Computed values

Na₂ZnB₆ (P4/mmm) by r2SCAN -> E_f -0.05 eV atom⁻¹
AsS2 (P21) by r²SCAN+rVV10 -> V/N 22.7 A^3/atom
NO₂F (Cc), (311̄)-oriented surface by r²SCAN+rVV10 -> E_surf 0.16 J m-2
RhGa₅ (I4/mcm), spin-orbit: if heavy by r²SCAN with the coupling to phonons -> Sommerfeld coefficient γ (r2SCAN, SOC-corrected where applicable) 10.49 mJ/(mol K²)